## hydrogen at an interfacial interstitial position in the NiSi2(001)/Si(001) contact, areal density 1.69 × 10¹⁴ cm⁻²
DFT-HSE06 results
remark: another sort of site lies lower; an idealized interface; the same calculation in r2SCAN failed its lab check
energy relative to the main interface site (as an interstitial, in the interior of Si): 1.49 eV
energy relative to the main interface site (as an interstitial, in the interface): 0.00 eV
energy relative to the main interface site (as an interstitial, in the interior of NiSi2): 1.43 eV

## As-doped MoSi2(110)/Si(001) interface (As on Si site), areal density 1.12 × 10¹⁴ cm⁻²
DFT-r2SCAN results
remark: an idealized interface; this method failed its lab check
energy relative to the main interface site (in place of Si, in the interior of Si): 0.92 eV
energy relative to the main interface site (in place of Si, in the seventh atomic layer of Si): 0.76 eV
energy relative to the main interface site (in place of Si, in the third atomic layer of Si): 0.00 eV
energy relative to the main interface site (in place of Si, in the second atomic layer of Si): 0.19 eV
energy relative to the main interface site (in place of Si, in the first atomic layer of Si): 0.20 eV
energy relative to the main interface site (in place of Si, in the first atomic layer of MoSi2): 0.21 eV

## substitutional Sn on Ge or Si sites at the Si0.5Ge0.5/Ge(001) interface, areal density 1.55 × 10¹⁴ cm⁻²
DFT-r2SCAN results
remark: the alloy is an ordered stand-in
energy relative to the main interface site (in place of Si, in the interior of Si0.5Ge0.5): 0.04 eV
energy relative to the main interface site (in place of Ge, in the interior of Si0.5Ge0.5): 0.04 eV

## type-A CoSi2(111)/Si(111) interface with B substituted for Si, areal density 1.95 × 10¹⁴ cm⁻²
DFT-r2SCAN results
remark: another sort of site lies lower; a nearly equal site gives another shift; the contact is strongly strained; a lone dopant may differ; an idealized interface; this method failed its lab check
energy relative to the main interface site (in place of Si, in the interior of Si): 0.47 eV
energy relative to the main interface site (in place of Si, in the sixth atomic layer of Si): 0.31 eV
energy relative to the main interface site (in place of Si, in the third atomic layer of Si): 0.00 eV
energy relative to the main interface site (in place of Si, in the second atomic layer of Si): 0.01 eV
energy relative to the main interface site (in place of Si, in the first atomic layer of Si): 0.32 eV
energy relative to the main interface site (in place of Si, in the first atomic layer of CoSi2): 0.74 eV

## interfacial arsenic impurity on silicon lattice sites, NiSi(001) on Si(001), areal density 1.12 × 10¹⁴ cm⁻²
DFT-HSE06 results
remark: the contact is strongly strained; an idealized interface; the same calculation in r2SCAN failed its lab check
energy relative to the main interface site (in place of Si, in the interior of Si): 0.94 eV
energy relative to the main interface site (in place of Si, in the third atomic layer of Si): 0.15 eV
energy relative to the main interface site (in place of Si, in the second atomic layer of Si): -0.03 eV
energy relative to the main interface site (in place of Si, in the first atomic layer of Si): 0.00 eV
energy relative to the main interface site (in place of Si, in the interior of NiSi): 1.08 eV

## interfacial nitrogen impurity on silicon lattice sites, CoSi2(110) on Si(110), areal density 1.59 × 10¹⁴ cm⁻²
DFT-r2SCAN results
remark: another sort of site lies lower; the contact is strongly strained; a lone dopant may differ; an idealized interface; this method failed its lab check
energy relative to the main interface site (in place of Co, in the interface): -1.12 eV
energy relative to the main interface site (as an interstitial, in the interface): -1.18 eV
energy relative to the main interface site (in place of Si, in the interior of CoSi2): 2.82 eV
energy relative to the main interface site (in place of Co, in the interior of CoSi2): 0.50 eV

## Si substituting for Ge at the Al(001)/Ge(001) interface, areal density 1.55 × 10¹⁴ cm⁻²
DFT-r2SCAN results
remark: an idealized interface; this method failed its lab check
energy relative to the main interface site (in place of Ge, in the interior of Ge): -0.02 eV
energy relative to the main interface site (in place of Ge, in the sixth atomic layer of Ge): -0.02 eV
energy relative to the main interface site (in place of Ge, in the third atomic layer of Ge): 0.00 eV
energy relative to the main interface site (in place of Ge, in the second atomic layer of Ge): 0.06 eV
energy relative to the main interface site (in place of Ge, in the first atomic layer of Ge): 0.02 eV
energy relative to the main interface site (in place of Al, in the interior of Al): 0.53 eV

## Si substituting for Ge at the interface between GaAs and the Ge(001) substrate, areal density 1.55 × 10¹⁴ cm⁻²
DFT-r2SCAN results
energy relative to the main interface site (in place of Ge, in the interior of Ge): 0.07 eV
energy relative to the main interface site (in place of Ge, in the seventh atomic layer of Ge): 0.07 eV
energy relative to the main interface site (in place of Ge, in the third atomic layer of Ge): 0.06 eV
energy relative to the main interface site (in place of Ge, in the second atomic layer of Ge): 0.10 eV
energy relative to the main interface site (in place of Ge, in the first atomic layer of Ge): 0.00 eV

## Si0.5Ge0.5/Si(001) heterojunction with Tl on an interfacial Ge or Si site, areal density 1.69 × 10¹⁴ cm⁻²
DFT-r2SCAN results
remark: the alloy is an ordered stand-in
energy relative to the main interface site (in place of Si, in the interior of Si): 0.24 eV
energy relative to the main interface site (in place of Si, in the sixth atomic layer of Si): 0.24 eV
energy relative to the main interface site (in place of Si, in the third atomic layer of Si): 0.18 eV
energy relative to the main interface site (in place of Si, in the first atomic layer of Si): 0.11 eV
energy relative to the main interface site (in place of Si, in the first atomic layer of Si0.5Ge0.5): 0.10 eV
energy relative to the main interface site (in place of Ge, in the second atomic layer of Si0.5Ge0.5): 0.06 eV

## Te in place of As at the interface of Ag(110) on GaAs(110), 2.2×10¹⁴ per cm²
DFT-r2SCAN results
remark: a lone dopant may differ; an idealized interface; this method failed its lab check on Si and Ge
energy relative to the main interface site (in place of As, in the interior of GaAs): 1.32 eV
energy relative to the main interface site (in place of As, in the fifth atomic layer of GaAs): 0.95 eV
energy relative to the main interface site (in place of As, in the second atomic layer of GaAs): 0.19 eV
energy relative to the main interface site (in place of As, in the first atomic layer of GaAs): 0.00 eV

## niobium impurity on the Ti site at the C49 TiSi2(010)/Si0.5Ge0.5(001) interface, areal density 1.62 × 10¹⁴ cm⁻²
DFT-r2SCAN results
remark: an idealized interface; this method failed its lab check
energy relative to the main interface site (in place of Si, in the interior of Si0.5Ge0.5): 4.41 eV
energy relative to the main interface site (as an interstitial, in the interior of Si0.5Ge0.5): 4.47 eV
energy relative to the main interface site (in place of Ti, in the second atomic layer of C49-TiSi2): 0.00 eV
energy relative to the main interface site (in place of Ti, in the interior of C49-TiSi2): 0.32 eV

## Si0.5Ge0.5/Si(111) heterojunction with In on an interfacial Ge or Si site, areal density 1.95 × 10¹⁴ cm⁻²
DFT-r2SCAN results
remark: the alloy is an ordered stand-in
energy relative to the main interface site (in place of Si, in the interior of Si): 0.23 eV
energy relative to the main interface site (in place of Si, in the sixth atomic layer of Si): 0.23 eV
energy relative to the main interface site (in place of Si, in the third atomic layer of Si): 0.21 eV
energy relative to the main interface site (in place of Si, in the first atomic layer of Si): 0.14 eV
energy relative to the main interface site (in place of Ge, in the first atomic layer of Si0.5Ge0.5): 0.04 eV
energy relative to the main interface site (in place of Si, in the first atomic layer of Si0.5Ge0.5): 0.03 eV

## In occupying the Si site at the SiO2/Si(111) boundary, graded model, areal density 1.95 × 10¹⁴ cm⁻²
DFT-r2SCAN results
remark: energies inside the insulator are largely the cost of charging the slab; an idealized interface; this method failed its lab check
energy relative to the main interface site (as an interstitial, in the interior of SiO2): 0.68 eV

## Al-doped NiGe(010)/Ge(001) interface (Al on Ge site), areal density 1.55 × 10¹⁴ cm⁻²
DFT-r2SCAN results
remark: a lone dopant may differ; an idealized interface; this method failed its lab check
energy relative to the main interface site (in place of Ge, in the interior of NiGe): 0.17 eV

## phosphorus occupying the arsenic site at the boundary between the AlAs layer and the underlying GaAs(001), areal density 1.56 × 10¹⁴ cm⁻²
DFT-HSE06 results
energy relative to the main interface site (in place of As, in the interior of GaAs): 0.11 eV
energy relative to the main interface site (in place of As, in the first atomic layer of GaAs): 0.05 eV
energy relative to the main interface site (in place of As, in the second atomic layer of AlAs): 0.00 eV
energy relative to the main interface site (in place of As, in the interior of AlAs): 0.00 eV

## NiSi0.5Ge0.5(010) contact on Si0.5Ge0.5(001) with Te at the Ge or Si site of the interface, areal density 1.62 × 10¹⁴ cm⁻²
DFT-r2SCAN results
remark: a nearly equal site gives another shift; a lone dopant may differ; an idealized interface; this method failed its lab check
energy relative to the main interface site (in place of Ge, in the interior of Si0.5Ge0.5): 1.24 eV
energy relative to the main interface site (in place of Si, in the interior of Si0.5Ge0.5): 1.21 eV
energy relative to the main interface site (in place of Si, in the seventh atomic layer of Si0.5Ge0.5): 1.19 eV
energy relative to the main interface site (in place of Ge, in the third atomic layer of Si0.5Ge0.5): 0.54 eV
energy relative to the main interface site (in place of Si, in the second atomic layer of Si0.5Ge0.5): 0.10 eV
energy relative to the main interface site (in place of Ge, in the second atomic layer of Si0.5Ge0.5): 0.11 eV

## Ge substituting for Si at the C54-TiSi2(311)/Si(111) interface, areal density 1.3 × 10¹⁴ cm⁻²
DFT-r2SCAN results
remark: the contact is strongly strained; an idealized interface; this method failed its lab check
energy relative to the main interface site (in place of Si, in the interior of Si): 0.07 eV
energy relative to the main interface site (in place of Si, in the sixth atomic layer of Si): 0.06 eV
energy relative to the main interface site (in place of Si, in the third atomic layer of Si): 0.05 eV
energy relative to the main interface site (in place of Si, in the second atomic layer of Si): 0.00 eV
energy relative to the main interface site (in place of Si, in the first atomic layer of Si): 0.04 eV
energy relative to the main interface site (in place of Si, in the interior of C54-TiSi2): 0.25 eV

## P in place of Ge at the interface of NiGe(212) on Ge(001), 1.55×10¹⁴ per cm²
DFT-HSE06 results
remark: the contact is strongly strained; an idealized interface; the same calculation in r2SCAN failed its lab check
energy relative to the main interface site (in place of Ge, in the interior of Ge): 1.16 eV
energy relative to the main interface site (in place of Ge, in the third atomic layer of Ge): 0.41 eV
energy relative to the main interface site (in place of Ge, in the second atomic layer of NiGe): 0.00 eV
energy relative to the main interface site (in place of Ge, in the interior of NiGe): 0.23 eV

## Te-doped TiSi(010)/Si(110) interface (Te on Si site), areal density 1.59 × 10¹⁴ cm⁻²
DFT-HSE06 results
remark: the contact is strongly strained; an idealized interface; the same calculation in r2SCAN failed its lab check
energy relative to the main interface site (in place of Si, in the interior of Si): 2.83 eV
energy relative to the main interface site (in place of Si, in the third atomic layer of Si): 1.89 eV
energy relative to the main interface site (in place of Si, in the first atomic layer of Si): 0.00 eV
energy relative to the main interface site (in place of Si, in the interior of TiSi): 3.06 eV

## Si0.5Ge0.5/Si(110) heterojunction with Te on an interfacial Ge or Si site, areal density 1.19 × 10¹⁴ cm⁻²
DFT-r2SCAN results
remark: the alloy is an ordered stand-in
energy relative to the main interface site (in place of Si, in the interior of Si): 0.02 eV
energy relative to the main interface site (in place of Si, in the fifth atomic layer of Si): 0.03 eV
energy relative to the main interface site (in place of Si, in the third atomic layer of Si): 0.05 eV
energy relative to the main interface site (in place of Si, in the second atomic layer of Si): 0.05 eV
energy relative to the main interface site (in place of Si, in the first atomic layer of Si): 0.08 eV
energy relative to the main interface site (in place of Ge, in the first atomic layer of Si0.5Ge0.5): 0.00 eV

## Sn in place of Si at the interface of C49-TiSi2(131) on Si(111), 1.3×10¹⁴ per cm²
DFT-r2SCAN results
remark: a nearly equal site gives another shift; an idealized interface; this method failed its lab check
energy relative to the main interface site (in place of Si, in the interior of C49-TiSi2): 1.08 eV

## P-doped TiSi(101)/Si(001) interface (P on Si site), areal density 1.69 × 10¹⁴ cm⁻²
DFT-r2SCAN results
remark: an idealized interface; this method failed its lab check
energy relative to the main interface site (in place of Si, in the interior of Si): 0.95 eV
energy relative to the main interface site (in place of Si, in the seventh atomic layer of Si): 0.85 eV
energy relative to the main interface site (in place of Si, in the third atomic layer of Si): 0.54 eV
energy relative to the main interface site (in place of Si, in the second atomic layer of Si): 0.19 eV
energy relative to the main interface site (in place of Si, in the first atomic layer of Si): 0.52 eV
energy relative to the main interface site (in place of Si, in the first atomic layer of TiSi): 0.07 eV

## B-doped TiSi(111)/Si(001) interface (B on Si site), areal density 1.12 × 10¹⁴ cm⁻²
DFT-r2SCAN results
remark: an idealized interface; this method failed its lab check
energy relative to the main interface site (in place of Si, in the interior of TiSi): 0.63 eV

## Sn in place of Ge or Si at the interface of SiO2 on Si0.75Ge0.25(001), 1.66×10¹⁴ per cm²
DFT-r2SCAN results
remark: energies inside the oxide are probably several eV too high; an idealized interface; this method failed its lab check
energy relative to the main interface site (in place of Ge, in the interior of Si0.75Ge0.25): 0.14 eV
energy relative to the main interface site (in place of Si, in the interior of Si0.75Ge0.25): 0.12 eV
energy relative to the main interface site (in place of Si, in the sixth atomic layer of Si0.75Ge0.25): 0.13 eV
energy relative to the main interface site (in place of Si, in the third atomic layer of Si0.75Ge0.25): 0.06 eV
energy relative to the main interface site (in place of Ge, in the third atomic layer of Si0.75Ge0.25): 0.00 eV
energy relative to the main interface site (in place of Si, in the first atomic layer of Si0.75Ge0.25): 1.70 eV

## interfacial aluminum impurity on silicon lattice sites, TiN(001) on Si(001), areal density 1.35 × 10¹⁴ cm⁻²
DFT-HSE06 results
remark: an idealized interface; the same calculation in r2SCAN failed its lab check
energy relative to the main interface site (in place of Si, in the interior of Si): 1.91 eV
energy relative to the main interface site (in place of Si, in the third atomic layer of Si): 1.17 eV
energy relative to the main interface site (in place of Si, in the first atomic layer of Si): 0.00 eV

## Sb in place of Si at the interface of SiO2 on Si(111), abrupt model, 1.95×10¹⁴ per cm²
DFT-r2SCAN results
remark: a nearly equal site gives another shift; energies inside the oxide are probably several eV too high; an idealized interface; this method failed its lab check
energy relative to the main interface site (in place of Si, in the interior of Si): 0.04 eV
energy relative to the main interface site (in place of Si, in the sixth atomic layer of Si): 0.03 eV
energy relative to the main interface site (in place of Si, in the third atomic layer of Si): 0.00 eV
energy relative to the main interface site (in place of Si, in the second atomic layer of Si): 0.04 eV
energy relative to the main interface site (in place of Si, in the first atomic layer of Si): 1.14 eV
energy relative to the main interface site (in place of O, in the interface): 0.01 eV

## interstitial H at the type-B CoSi2(111)/Si(111) interface, areal density 1.95 × 10¹⁴ cm⁻²
DFT-r2SCAN results
remark: the contact is strongly strained; a lone dopant may differ; an idealized interface; this method failed its lab check
energy relative to the main interface site (as an interstitial, in the interior of Si): 1.22 eV
energy relative to the main interface site (as an interstitial, in the interface): 0.00 eV
energy relative to the main interface site (as an interstitial, in the interior of CoSi2): 0.37 eV

## substitutional Ge on the Al, Ga or In site at the In0.5Al0.5As/In0.5Ga0.5As(001) heterointerface, areal density 1.44 × 10¹⁴ cm⁻²
DFT-r2SCAN results
energy relative to the main interface site (in place of Ga, in the interior of In0.5Ga0.5As): 0.02 eV
energy relative to the main interface site (in place of In, in the interior of In0.5Ga0.5As): -0.01 eV
energy relative to the main interface site (in place of In, in the eighth atomic layer of In0.5Ga0.5As): -0.01 eV
energy relative to the main interface site (in place of Ga, in the fourth atomic layer of In0.5Ga0.5As): 0.05 eV
energy relative to the main interface site (in place of In, in the fourth atomic layer of In0.5Ga0.5As): 0.00 eV
energy relative to the main interface site (in place of Ga, in the second atomic layer of In0.5Ga0.5As): 0.06 eV

## Mn in place of Al or Ga at the interface of Al0.25Ga0.75As on GaAs(001), 1.56×10¹⁴ per cm²
DFT-HSE06 results
energy relative to the main interface site (in place of Ga, in the interior of GaAs): -0.02 eV
energy relative to the main interface site (in place of Ga, in the third atomic layer of GaAs): 0.00 eV
energy relative to the main interface site (in place of Ga, in the first atomic layer of GaAs): 0.00 eV
energy relative to the main interface site (in place of Ga, in the interior of Al0.25Ga0.75As): 0.02 eV

## In segregated on the Si site at the C49-TiSi2(010)/Si(001) contact interface, areal density 1.69 × 10¹⁴ cm⁻²
DFT-r2SCAN results
remark: a nearly equal site gives another shift; the contact is strongly strained; an idealized interface; this method failed its lab check
energy relative to the main interface site (in place of Si, in the interior of C49-TiSi2): 1.49 eV

## interfacial germanium impurity on silicon lattice sites, NiSi2(110) on Si(110), areal density 1.59 × 10¹⁴ cm⁻²
DFT-r2SCAN results
remark: an idealized interface; this method failed its lab check
energy relative to the main interface site (in place of Si, in the interior of Si): 0.02 eV
energy relative to the main interface site (in place of Si, in the fifth atomic layer of Si): 0.02 eV
energy relative to the main interface site (in place of Si, in the third atomic layer of Si): 0.02 eV
energy relative to the main interface site (in place of Si, in the second atomic layer of Si): 0.00 eV
energy relative to the main interface site (in place of Si, in the first atomic layer of Si): 0.08 eV
energy relative to the main interface site (in place of Si, in the interior of NiSi2): 0.48 eV

## Si0.75Ge0.25/Si(110) heterojunction with Zn on an interfacial Ge or Si site, areal density 1.19 × 10¹⁴ cm⁻²
DFT-r2SCAN results
remark: the alloy is an ordered stand-in
energy relative to the main interface site (in place of Si, in the interior of Si): 0.21 eV
energy relative to the main interface site (in place of Si, in the fifth atomic layer of Si): 0.21 eV
energy relative to the main interface site (in place of Si, in the third atomic layer of Si): 0.20 eV
energy relative to the main interface site (in place of Si, in the first atomic layer of Si): 0.08 eV
energy relative to the main interface site (in place of Si, in the first atomic layer of Si0.75Ge0.25): 0.03 eV
energy relative to the main interface site (in place of Si, in the second atomic layer of Si0.75Ge0.25): 0.00 eV